1. interstitial O in amorphous In-Zn oxide (In:Zn = 1:2), at a site where it rests at charge 0 as a peroxide ion, with O bonded to Zn at 1.97 Å, In at 2.09 Å, and O bonded to Zn at 2.06 Å, Zn at 2.12 Å, Zn at 2.18 Å, Fermi level at the conduction band minimum, against ½O2: HSE06 hybrid DFT (remark: a learned potential made the glass; not checked against measurements, and a related check on crystals missed; a single hole may be bound too weakly; one site in one model; a lower form of another sort isn't counted) energy of formation for charge state -1 0.62 eV
2. SiCl2CH2CHCH2 on Ni-terminated delta-Ni2Si(100) (axes b < a < c): rev-vdW-DF2 (remark: this method missed its lab check) ΔE_f [CH4(g)/SiH4(g)/HCl(g)/H2(g) reference] -1.25 eV
3. SiH2Br adsorbed on the Si-terminated C54 TiSi2(111) surface: optB88-vdW//rev-vdW-DF2 (remark: the same calculation in rev-vdW-DF2 missed its lab check) formation energy relative to SiH4(g), HBr(g) and H2(g) -1.41 eV
4. H atom adsorbed on Mo(110) at an O precoverage of 14.3 nm⁻², 1.12 nm² cell: r²SCAN+rVV10//rev-vdW-DF2 (remark: the same calculation in rev-vdW-DF2 missed its lab check on clean surfaces; the layer rearranges into a higher form than its reference, and a lower one may exist; an adsorbed atom has sunk below the surface; the search may have missed a lower arrangement of the layer) E_f [reference species: H2(g)] 1.07 eV, change in adsorption energy relative to the clean surface (positive = weaker binding) 1.88 eV
5. BBB adsorbed on Co/Si-terminated CoSi(100): RPBE//rev-vdW-DF2 (remark: the same calculation in rev-vdW-DF2 missed its lab check; the surface itself rearranges; an adsorbed atom has sunk below the surface) E_f (vs. BH3(g), H2(g)) -1.13 eV
6. Al(N(CH3)2)Cp adsorbed on Al-terminated Al3Ti(110): r²SCAN+rVV10//rev-vdW-DF2 (remark: the same calculation in rev-vdW-DF2 missed its lab check) energy of formation from Al(s), CH4(g), NH3(g) and H2(g) 6.22 eV
7. Cl interstitial in amorphous In-Ga-Zn-O (In:Ga:Zn = 10:1:1), at a site where it rests at charge -1 as a chloride ion, with Cl bonded to In at 2.68 Å, In at 2.75 Å, In at 2.82 Å, Fermi level at the conduction band minimum, against ½Cl2: HSE06 (relaxed in HSE06) (remark: a learned potential made the glass; not checked against measurements; one site in one model) energy of formation for charge state -1 -0.22 eV
8. Cl_O in a-InGaZnO4 (cooling rate 3 K/ps), at an O site originally bonded to Ga at 1.85 Å, Zn at 1.96 Å, In at 2.16 Å, In at 2.38 Å, Fermi level at the conduction band minimum, against ½Cl2 and ½O2: DD-PBE0 (remark: a learned potential made the glass; not checked against measurements; one site in one model) energy of formation for charge state +1 3.41 eV, energy of formation for charge state -1 4.12 eV
9. interstitial H near the interface of HfO2 on Si(001), 2.2 Å into the amorphous HfO2 from interface 1, the upper (001) face of Si against HfO2, bonded to 1 O at charge +1, bonded to 1 Hf + 1 Si at charge -1, Fermi level at the VBM of Si, against H2 molecules: r2SCAN meta-GGA (remark: one site in one model; its depth differs with its charge; not checked against measurements) formation energy for a defect charge of -1 1.42 eV
10. CH3CH(C)OH/Co(0001): r²SCAN+rVV10//rev-vdW-DF2 (remark: the same calculation in rev-vdW-DF2 missed its lab check) formation energy relative to CH4(g), H2O(g) and H2(g) 3.26 eV
11. V_O near the a-Al2O3/a-InGaZnO4 interface, 5.1 Å into the amorphous Al2O3 from interface 1, at a site bonded to 4 Al, Fermi level at the VBM of amorphous InGaZnO4, against O2 molecules: r2SCAN meta-GGA (remark: one site in one model; a nearby site is lower; a lower state of another sort isn't counted; a lower structure may be missing; not checked against measurements) formation energy for a defect charge of +2 1.63 eV
12. SiHCl2 adsorbed on Si-terminated CoSi2(111) precovered with 5.4 SiCl per nm², 1.12 nm² cell: r²SCAN+rVV10//rev-vdW-DF2 (remark: the same calculation in rev-vdW-DF2 missed its lab check on clean surfaces) formation energy relative to HCl(g), SiH4(g) and H2(g) -2.30 eV, change in adsorption energy relative to the clean surface (positive = weaker binding) 0.51 eV
13. atomic O adsorbed on Ru(0001) precovered with 1.3 chd per nm², 1.59 nm² cell, chd: 1,3-cyclohexadiene: rev-vdW-DF2 (remark: this method missed its lab check on clean surfaces; the search may have missed a lower arrangement of the layer) E_f (vs. H2O(g), H2(g)) -0.62 eV
14. V_O near the a-HfO2/a-InGa3Zn2O8 interface, 2.0 Å into the amorphous HfO2 from interface 2, at a site bonded to 3 Hf, Fermi level at the VBM of amorphous InGa3Zn2O8, against O2 molecules: HISS (remark: one site in one model; not checked against measurements) formation energy for a defect charge of +1 2.24 eV
15. CCCHCH(O)O/W(110): rev-vdW-DF2 (remark: this method missed its lab check) formation energy relative to CH4(g), H2O(g) and H2(g) 2.04 eV
16. RuH2(PF3)3 on Al-terminated RuAl(100): rev-vdW-DF2 (remark: this method missed its lab check) energy of formation from Ru(s), HF(g), PH3(g) and H2(g) -7.49 eV
17. near-interface H interstitial in SiO2/Si(111), 1.2 Å into the amorphous SiO2 from interface 2, bonded to 1 O at charge +1, bonded to 1 Si at charge -1, Fermi level at the VBM of Si, against H2 molecules: HISS (remark: one site in one model; not checked against measurements) formation energy for a defect charge of +1 0.50 eV, formation energy for a defect charge of -1 2.40 eV
18. F on O's site in amorphous In-Ga-Zn oxide (In:Ga:Zn = 1:3:6), at an O site originally bonded to Ga at 1.79 Å, Zn at 1.90 Å, Zn at 2.00 Å, Fermi level at the conduction band minimum, against ½F2 and ½O2: r2SCAN meta-GGA (remark: a learned potential made the glass; not checked against measurements; one site in one model; in a larger cell the conduction band may take its electrons) energy of formation for charge state -1 0.70 eV
19. interstitial H near the interface of Al2O3 on As-terminated In0.5Ga0.5As(001), 1.3 Å into the In0.5Ga0.5As from interface 2, the lower As-terminated (001) face of In0.5Ga0.5As against Al2O3, bonded to 1 As at charge +1, bonded to 1 As at charge -1, Fermi level at the VBM of In0.5Ga0.5As, against H2 molecules: HISS (remark: one site in one model; not converged with the cell's size; not checked against measurements) formation energy for a defect charge of -1 0.79 eV
20. O interstitial in amorphous In-Ga-Zn-O (In:Ga:Zn = 1:1:2), at a site where it rests at charge 0 as a peroxide ion, with O bonded to Ga at 1.90 Å, In at 2.47 Å, and O bonded to Ga at 1.89 Å, Zn at 2.03 Å, Fermi level at the conduction band minimum, against ½O2: HISS (remark: a learned potential made the glass; not checked against measurements, and a related check on crystals missed; a single hole may be bound too weakly; one site in one model; a lower form of another sort isn't counted) energy of formation for charge state -1 0.80 eV
21. SiH2OH* on Si-terminated t-WSi2(112): r²SCAN+rVV10//rev-vdW-DF2 (remark: the same calculation in rev-vdW-DF2 missed its lab check; some starts fell apart, so it may be short-lived) formation energy relative to H2O(g), SiH4(g) and H2(g) -1.91 eV
22. RuI adsorbed on Ru/Si-terminated CsCl-type RuSi(110): r²SCAN+rVV10//rev-vdW-DF2 (remark: the same calculation in rev-vdW-DF2 missed its lab check) E_f [reference phases: Ru(s), HI(g), H2(g)] -0.38 eV
23. Al(N(CH3)2)3Cl adsorbed on Al/Co-terminated CoAl(110): rev-vdW-DF2 (remark: this method missed its lab check) energy of formation from Al(s), CH4(g), NH3(g), HCl(g) and H2(g) 1.45 eV
24. Al(CH3) on the Al-precovered (12.8 atoms nm⁻²), Al/Ni-terminated NiAl(110) surface, 0.94 nm² cell: RPBE//rev-vdW-DF2 (remark: the same calculation in rev-vdW-DF2 missed its lab check on clean surfaces) E_f [reference phases: Al(s), CH4(g), H2(g)] 0.18 eV, change in adsorption energy relative to the clean surface (positive = weaker binding) 0.22 eV